Simulation summary

According to LDA, BaSrAl2F10 (space group C2) has an average electron effective mass of 0.54 mₑ.
According to r2SCAN+rVV10, Rb₂Ge₂Se₅ (space group P2₁/c) has an average electron effective mass of 0.44 mₑ.